We ran r²SCAN on HSE06 geometries on a substitutional Al impurity at the Si site paired with a substitutional Ti impurity at the Hf site (AlSi–TiHf) in Hf1 O4 Si1 (#141) (charge 0, spin 1/2, about Cs symmetry, nucleus: O with 1 Si at 1.63 Å and 2 Hf at 2.11 to 2.29 Å, 2.85 Å from the atom with the most spin, mean of 2 alike) (remark: the sign means little, as η is near 1) and found that its ¹⁷O quadrupole coupling constant is 2.61 MHz.

When Ag on Zn's site next to In on Zn's site in wurtzite ZnO (P63mc) (charge +1, spin 1/2, about C1 symmetry, nucleus: O with 3 Zn at 1.94 to 1.99 Å and 1 Ag at 2.06 Å, 2.06 Å from the atom with the most spin) is calculated with r²SCAN on HSE06 geometries, the ¹⁷O quadrupole coupling constant is -1.91 MHz and the Voronoi atomic spin population ρ is 0.148 electrons.

We ran PBEsol on HSE06 geometries on Mg on Hf's site next to Ti on Hf's site in monoclinic HfO2 (P21/c) (charge -1, spin 1/2, about C1 symmetry, nucleus: O with 3 Hf at 2.05 to 2.19 Å, 2.61 Å from the atom with the most spin) (remark: this charge is never the stable one; the sign means little, as η is near 1) and found that its ¹⁷O quadrupole coupling constant is 1.46 MHz.

When Ge on Si's site next to S on O's site in alpha-quartz SiO2 (P3221) (charge +1, spin 1/2, about C1 symmetry, nucleus: O with 1 Si at 1.63 Å and 1 Ge at 1.72 Å, 3.0 Å from the atom with the most spin) is calculated with r²SCAN on HSE06 geometries, the ¹⁷O quadrupole coupling constant is -6.27 MHz and the Voronoi atomic spin population ρ is 0.033 electrons.

When Al on Hf's site next to La on Zr's site in HfZrO4 (Pc) (polar orthorhombic phase, Hf and Zr in alternate (001) planes, charge -1, spin 1/2, about C1 symmetry, nucleus: O with 1 Hf at 2.11 Å, 1 O at 2.11 Å and 2 Zr at 2.14 to 2.18 Å, 2.11 Å from the atom with the most spin) is calculated with r²SCAN on HSE06 geometries (remark: this charge is never the stable one), the ¹⁷O quadrupole coupling constant is -6.10 MHz and the Voronoi atomic spin population ρ is 0.446 electrons.

When a substitutional Ru impurity at the Ti site (RuTi) in tetragonal SrTiO3 (charge +2, spin 1, about C1 symmetry, nucleus: O with 1 Ru at 1.91 Å, 1 Ti at 2.09 Å and 3 Sr at 2.75 to 2.79 Å, 1.91 Å from the atom with the most spin) is calculated with r²SCAN on HSE06 geometries (remark: some of the distortion may be the host's own), the ¹⁷O quadrupole coupling constant is -4.69 MHz and the Voronoi atomic spin population ρ is 0.184 electrons.

We ran r²SCAN on HSE06 geometries on Os on Mg's site in MgO (Fm-3m) (charge +2, spin 1, about D4h symmetry, nucleus: O with 6 Mg at 2.05 to 2.13 Å, 4.68 Å from the atom with the most spin, mean of 16 alike) and found that its ¹⁷O quadrupole coupling constant is -0.23 MHz and its Voronoi atomic spin population ρ is 0.001 electrons.

We ran r²SCAN on HSE06 geometries on Hf on Ga's site next to interstitial O in beta-Ga2O3 (C2/m) (charge 0, spin 1/2, on the Ga site with 6 O at a mean 2.00 Å, about C1 symmetry, nucleus: O with 2 Ga at 1.86 to 1.92 Å, 1 Hf at 2.05 Å and 1 O at 2.05 Å, 2.05 Å from the atom with the most spin) (remark: this charge is never the stable one) and found that its ¹⁷O quadrupole coupling constant is -2.36 MHz and its Voronoi atomic spin population ρ is 0.263 electrons.

We ran PBEsol on HSE06 geometries on La on Zr's site next to Ta on Zr's site in monoclinic ZrO2 (P21/c) (charge -1, spin 1/2, about C1 symmetry, nucleus: O with 3 Zr at 2.09 to 2.36 Å, 1 Ta at 2.23 Å and 1 O at 2.39 Å, 2.23 Å from the atom with the most spin) (remark: the sign means little, as η is near 1) and found that its ¹⁷O quadrupole coupling constant is 1.29 MHz.

We ran r²SCAN on HSE06 geometries on a substitutional Al impurity at the Si site paired with a substitutional F impurity at the O site (AlSi–FO) in zircon-type ZrSiO4 (charge -1, spin 1/2, about Cs symmetry, nucleus: O with 1 Si at 1.62 Å and 2 Zr at 2.15 to 2.34 Å, 2.34 Å from the atom with the most spin) and found that its ¹⁷O quadrupole coupling constant is -2.81 MHz and its Voronoi atomic spin population ρ is 0.006 electrons.

When a substitutional N impurity at the O site paired with a substitutional Si impurity at the La site (NO–SiLa) in hexagonal La2O3 (charge +1, spin 1/2, on the O site with 6 La at a mean 2.73 Å, about Cs symmetry, nucleus: O with 4 La at 2.35 to 2.49 Å, 4.73 Å from the atom with the most spin) is calculated with r²SCAN on HSE06 geometries (remark: this charge is never the stable one), the ¹⁷O quadrupole coupling constant is -0.66 MHz and the Voronoi atomic spin population ρ is 0.023 electrons.

When a substitutional La impurity at the Al site paired with the H interstitial (La_Al–H_i) in alpha-Al2O3 (charge 0, spin 1/2, about C1 symmetry, nucleus: O with 4 Al at 1.88 to 2.02 Å and 1 H at 2.00 Å, 2.0 Å from the atom with the most spin) is calculated with r²SCAN on HSE06 geometries (remark: this charge is never the stable one), the ¹⁷O quadrupole coupling constant is 2.07 MHz and the Voronoi atomic spin population ρ is 0.057 electrons.